DFT results

crystal  symmetry  case  theory  remark  result
Co1 In2 O6 Sr2  C2/m  -  DFT-PBEsol  -  density of states within about 0.4 eV of the Fermi level 0.337 states/eV per atom; spin polarisation near the Fermi level -70.73 %; largest spin moment on one atom 2.555 μB
Hf2CN  P4/nmm  -  DFT-PBEsol  -  density of states within about 0.4 eV of the Fermi level 0.182 states/eV per atom; energy relative to the Pmm2 order 12.44 meV/atom
Se3 Si1 Yb4  Cmmm  -  DFT-HSE06  -  density of states within about 0.4 eV of the Fermi level 0.727 states/eV per atom
Ba3 Cu4 Sb4  C2/m  at 2 GPa  DFT-r2SCAN  -  density of states within about 0.4 eV of the Fermi level 0.211 states/eV per atom
Ni2AgS4  P2/m  at 3 GPa  DFT-HSE06  -  density of states within about 0.4 eV of the Fermi level 0.107 states/eV per atom
Bi1 Ir1 La1 O6  P-31c  -  BLYP  -  density of states within about 0.4 eV of the Fermi level 0.431 states/eV per atom; spin polarisation near the Fermi level -26.98 %; largest spin moment on one atom 0.573 μB
Mn1 Zn12  Im-3  -  mBEEF  -  density of states within about 0.4 eV of the Fermi level 0.356 states/eV per atom; spin polarisation near the Fermi level -11.38 %; largest spin moment on one atom 3.616 μB
Ge5Si10C  P3m1  -1% biaxial strain in the (0001) plane  DFT-HSE06  -  density of states within about 0.4 eV of the Fermi level 0.026 states/eV per atom
Mo6 Nb5 Ta1  Immm  +3% biaxial strain parallel to (100)  DFT-PBEsol  -  density of states within about 0.4 eV of the Fermi level 0.713 states/eV per atom; energy relative to the unstrained cell 27.84 meV/atom; mean in-plane stress, positive in tension 8.970 GPa
P1 Pd2  Cmc21  -  DFT-r2SCAN  -  density of states within about 0.4 eV of the Fermi level 0.336 states/eV per atom; shear modulus (Hill average) 32.27 GPa; Young's modulus (Hill average) 90.30 GPa; Poisson's ratio (Hill average) 0.399; longitudinal speed of sound in a polycrystal 4.567 km/s; transverse speed of sound in a polycrystal 1.872 km/s
As6 Ga1 P2 Sb7  Pmm2  same cell size and shape as In7GaP2As6  DFT-PBEsol  -  density of states within about 0.4 eV of the Fermi level 0.409 states/eV per atom
Nb10 Pb7  P-31m  -  r2SCAN+SOC  -  density of states within about 0.4 eV of the Fermi level 0.595 states/eV per atom
Ba3 Mn1 O6 Sb2  P-3m1  at 6 GPa  PBEsol+SOC  -  density of states within about 0.4 eV of the Fermi level 0.187 states/eV per atom; largest spin moment on one atom 4.082 μB; largest orbital moment on one atom, in size 0.004 μB
YCu2As2Te2O4  I4/mmm  -  rev-vdW-DF2  -  density of states within about 0.4 eV of the Fermi level 0.184 states/eV per atom
C12H8N2Te4  P-1  +2% biaxial strain parallel to (001)  HSE06+D3(BJ)  -  density of states within about 0.4 eV of the Fermi level 0.072 states/eV per atom; energy relative to the unstrained cell 0.912 meV/atom; mean in-plane stress, positive in tension 0.557 GPa
HoPo (holmium polonide)  I4/mmm  +1% biaxial strain parallel to (001)  DFT-HSE06  doubtful: the cells may be in different spin or electronic states, so their differences needn't come from the stated change  density of states within about 0.4 eV of the Fermi level 1.077 states/eV per atom; largest spin moment on one atom 3.089 μB
ordered SnSSe0.25Te0.75  P3m1  +2% (0001) biaxial strain, out-of-plane dimension fixed  r2SCAN-L  -  density of states within about 0.4 eV of the Fermi level 0.232 states/eV per atom
VPtAl  P63/mmc  spins ferromagnetic  DFT-r2SCAN  -  density of states within about 0.4 eV of the Fermi level 0.815 states/eV per atom; spin polarisation near the Fermi level 53.36 %
Te3 W4  R-3m  -  r2SCAN+D3(BJ)  -  density of states within about 0.4 eV of the Fermi level 0.688 states/eV per atom
CrIn2Se2S2  Imma  spins ferromagnetic  DFT-PBEsol  -  density of states within about 0.4 eV of the Fermi level 0.343 states/eV per atom; spin polarisation near the Fermi level -8.46 %; largest spin moment on one atom 2.824 μB
In2 O1 Y4  P21/m  -2% biaxial strain parallel to (001)  DFT-PBEsol  -  density of states within about 0.4 eV of the Fermi level 0.741 states/eV per atom; energy relative to the unstrained cell 6.039 meV/atom; mean in-plane stress, positive in tension -1.821 GPa
ordered PdNiSi0.75Ge0.25  I4mm  -  DFT-HSE06  -  density of states within about 0.4 eV of the Fermi level 0.120 states/eV per atom
Ag1 F6 Pt1  R-3  P-1 starting geometry  DFT-PBEsol  -  density of states within about 0.4 eV of the Fermi level 0.739 states/eV per atom; energy relative to the R-3 structure 0.00 meV/atom
Cd6 Pb1 Se6 Sn1 Te2  Pm  -  DFT-r2SCAN  -  density of states within about 0.4 eV of the Fermi level 0.114 states/eV per atom
Pt1 Se6 Sn1 Ti1  P-31m  -  r2SCAN+D3(BJ)  -  density of states within about 0.4 eV of the Fermi level 0.207 states/eV per atom; energy relative to the P312 order -45.29 meV/atom
ordered VSe0.25Te1.75  P3m1  -  vdW-DF2  -  density of states within about 0.4 eV of the Fermi level 0.527 states/eV per atom; spin polarisation near the Fermi level 60.11 %; largest spin moment on one atom 1.458 μB
Ag3 Ba1 Ga4 Pd1 Sr1  I212121  ε_[001] = +1.5%, uniaxial  DFT-HSE06  -  density of states within about 0.4 eV of the Fermi level 0.441 states/eV per atom; energy relative to the unstrained cell 0.379 meV/atom; uniaxial stress, positive in tension 0.297 GPa
Ge1 Pt1 Si1 Zr2  I4/m  same cell size and shape as Ti2PtSiGe  DFT-r2SCAN  -  density of states within about 0.4 eV of the Fermi level 0.379 states/eV per atom
Mg1 Pt9 Zr2  P4/mmm  +2% (110) biaxial strain, out-of-plane dimension fixed  r2SCAN+D3(BJ)+SOC  -  density of states within about 0.4 eV of the Fermi level 0.553 states/eV per atom
CuMoSe4  P1  P1 order with 67% unlike pairs  DFT-HSE06  doubtful: a label or description may not fit the structure that was computed  density of states within about 0.4 eV of the Fermi level 0.403 states/eV per atom
ordered Cu2GeSe1.5S1.5  Pmm2  ordered, space group Pmm2, 50% unlike pairs  DFT (LDA)  -  density of states within about 0.4 eV of the Fermi level 0.352 states/eV per atom
Ti5MoFe6  Immm  -  DFT-PBEsol  -  density of states within about 0.4 eV of the Fermi level 0.857 states/eV per atom; spin polarisation near the Fermi level 31.27 %; largest spin moment on one atom 0.540 μB